Calculated properties

- bare (110)-oriented molybdenum surface, surface Mo atom (bonded to 10 Mo, and to Co of the adsorbate; 0.1 Å above the adsorbate-free surface's top heavy atom) beside the adsorbed product of the step CoCp(CO)2 → Co(C5H5)(CO)* + CO*, adsorbate coverage of 0.89 per nm²: PBEsol ΔSCF on r2SCAN+rVV10 geometries (remark: its lab check passed, but had no case like this; the product may have lower forms) Mo 3d5/2 binding energy (referenced to the Fermi level, calibrated to one measured line) 227.88 eV, ΔBE(Mo 3d5/2) vs. the substrate peak -0.02 eV